Calculated properties

Au (Fm3̄m, cubic), substitutional Be solute on the Au site at a coherent (111) twin boundary, bulk site taken as the zero of energy
functional: r2SCAN (VASP)
remark: not checked against measurements; a lower structure may be missing
site energy ΔE in a hexagonal (ABA) stacking environment, 0.0 Å from the central plane of the planar defect: 0.009 eV
segregation energy in a cubic-stacked layer 2.4 Å from the fault centre: 0.000 eV
segregation energy in a cubic-stacked layer 4.8 Å from the fault centre: -0.006 eV

Ag (Fm-3m), interstitial He at the intrinsic stacking fault on (111), relative to its lowest site in the bulk
functional: r2SCAN (VASP)
remark: not checked against measurements
site energy at 0.0 Å from the fault center with 6 Ag neighbors: -0.044 eV
site energy at 2.4 Å from the fault center with 6 Ag neighbors: -0.027 eV
site energy at 2.9 Å from the fault center with 4 Ag neighbors: 0.115 eV
site energy at 4.7 Å from the fault center with 6 Ag neighbors: -0.009 eV
site energy at 11.4 Å from the fault center with 4 Ag neighbors: 0.129 eV